Mg<sub>2</sub>Cd<sub>2</sub>SSe<sub>3</sub> [P3m1] | GLLB-SC | harmonic average of the effective mass of holes over crystal directions 0.502 mₑ